r2SCAN meta-GGA run on clean Σ9 (221)[1-10] symmetric tilt boundary of fcc Al, pulled along its normal at 0 K with the lateral lattice held, 80-site bicrystal 5.6 Å across at its narrowest with boundaries 14 Å apart, 450 eV cutoff, strain counted from the clean bicrystal's length, tension positive finished: normal stress (at 0% strain) = 0.1 GPa, normal stress (at 3% strain) = 3.4 GPa, normal stress (at 6% strain) = 5.8 GPa, normal stress (at 9% strain) = 7.7 GPa, normal stress (at 12% strain) = 8.3 GPa, normal stress (at 15% strain) = 8.5 GPa
DD-PBE0 on HSE06 geometries run on baddeleyite-type hafnium oxide, W(Hf)-Y(Hf) complex, charge -1, spin 1, about C1 symmetry, nucleus: Hf with 7 O at 2.00 to 2.29 Å, 3.4 Å from the atom with the most spin (remark: hardly checked against measurements for such a metal; the isotropic part lacks core polarization) finished: isotropic ¹⁷⁷Hf hyperfine coupling a = 4.44 MHz, axial ¹⁷⁷Hf hyperfine coupling b (A∥ = a + 2b) = 0.41 MHz
r2SCAN meta-GGA run on amorphous In-Ga-Zn oxide (In:Ga:Zn = 1:4:1), O atom (bonded to 1 In, 2 Ga and 1 Zn; 3.06 Å from the defect) at interstitial H (charge +1; as a hydroxyl; nearest metals Ga at 2.4 Å, Ga at 2.4 Å, Zn at 2.4 Å, Ga at 2.8 Å and Zn at 3.1 Å) (remark: not checked against measurements; a learned potential made the glass; without the cell's charged background, about 0.2 eV higher per unit of positive charge; with the core hole its sign may differ) finished: initial-state O 1s binding-energy shift (relative to its element's mean in the defect-free film) = 0.10 eV, initial-state O 1s binding-energy shift (relative to the same atom without the defect) = -0.01 eV
rev-vdW-DF2//r²SCAN+rVV10 run on α-PdCl2, (110) surface, reaction Pd(C2H5)* + Cl* + C2H6(g) → Pd(C2H5)2* + HCl(g) at a top Pd atom (originally bonded to 4 Cl), 1.55 nm² cell (remark: not checked against measurements; a state may be metastable) finished: reaction energy of the ligand's uptake = 1.30 eV
r²SCAN on HSE06 geometries run on periclase (magnesium oxide), Sc(Mg)-Sc(Mg) complex, charge 0, spin 1, about D2h symmetry, nucleus: O with 5 Mg at 2.07 to 2.12 Å and 1 Sc at 2.25 Å, 2.25 Å from the atom with the most spin, mean of 4 alike (remark: the sign means little, as η is near 1) finished: quadrupole coupling eQVzz/h of ¹⁷O = 0.29 MHz
LAK on r²SCAN geometries run on Tl-doped SiGe (F-43m, 3.7×10²⁰ cm⁻³, 1.56% of Si sites substituted), ordered alloy, periodic array of neutral dopants, at the undoped r2SCAN lattice, no spin-orbit coupling (remark: not checked against measurements) finished: spectral weight kept by the unfolded band (at the Fermi surface) = 63 %, share of the band on Tl (at the Fermi surface) = 8.8 %, share of the band on the replaced atom before doping (at the Fermi surface) = 0.6 %
r²SCAN on r²SCAN+rVV10 geometries run on clean α-Al2O3(1-102) surface, surface Al atom (bonded to 5 O, and to Cl of the adsorbate; 0.2 Å below the adsorbate-free surface's top heavy atom; one of 2 alike) beside intact adsorbed HfCl4, coverage 0.82 per nm² finished: Bader charge of Al (ground state) = 2.50 e, Bader charge of Al (with the core hole, counting its charge) = 2.88 e, range of the initial-state Al 2p3/2 shifts over the like atoms (highest less lowest) = 0.13 eV
r²SCAN+rVV10 with HSE06 band edges run on Al4Sb3As (space group P-43m), Sn(Sb), an ordered alloy, in the growth that favours it most, with chemical potentials relative to the elements of 0 eV for Sn and -0.48 eV for Sb (remark: not converged with the cell's size; not checked against measurements) finished: formation energy with Fermi level at valence band top (charge 0) = 1.03 eV
ωB97M-V/SMD//B3LYP-D4 run on aqueous cleavage of the Si-O bond of Si(OH)2-O in the ring Si(OH)2O(SiH2O)2 (a cluster model of strained SiO2) by OH⁻ with N(CH3)4⁺, 3 further explicit waters, etchant at 1 mol/L, its parts already together, associative path (remark: this method missed its lab check) finished: electronic energy of the reactant complex relative to the separated reactants = -99.8 kJ/mol, electronic energy of the first transition state relative to the separated reactants (Si-O forms and 2 H transfers) = -43.4 kJ/mol, electronic energy of the intermediate relative to the separated reactants (adduct) = -90.2 kJ/mol, electronic energy of the second transition state relative to the separated reactants (Si-O breaks) = -68.7 kJ/mol, electronic energy of the product complex relative to the separated reactants = -106.3 kJ/mol
PBEsol on r²SCAN geometries run on MoN (molybdenum mononitride) (space group Pnma), Sn interstitial migration, axes b < c < a (remark: not checked against measurements; the perfect host can distort, which makes this less sure) finished: migration barrier (along [010]) = 3.11 eV, migration barrier (in all three dimensions) = 3.56 eV, solution energy at the highest saddle (against bulk Sn) = 14.10 eV
r2SCAN meta-GGA run on wurtzite gallium nitride (space group P6_3mc), F(N)-Mn(Ga) complex, charge +2, Cs symmetry, atom: the defect's F, with 3 Ga and 1 Mn as neighbours finished: on-site force constant (stiffest axis, with all other atoms held) = 4.34 eV/Å², on-site force constant (middle axis, with all other atoms held) = 4.28 eV/Å², on-site force constant (softest axis, with all other atoms held) = 4.07 eV/Å²
DFT (PBEsol) run on Mo (molybdenum) (space group Im-3m), random substitution of molybdenum by chromium, 25.0 per 100 lattice sites, begun with parallel moments (remark: from only two cells) finished: rough share of the projected density of states at the Fermi level (on Mo) = 62 %, rough share of the projected density of states at the Fermi level (on Cr) = 38 %